r2SCAN+rVV10 with HSE06 band edges gives a film of GeAsSe(001) on Y$_2$O$_3$(110) a valence offset (film less substrate) of 0.435 eV and a conduction offset (film less substrate) of -2.97 eV.
r2SCAN+rVV10 gives Cmcm SrSn(010) on Fm-3m Cu(100), fit 3 a work of separation of 1.45 J/m², a shortest distance across of 2.79 Å and a contact potential of -2.57 eV.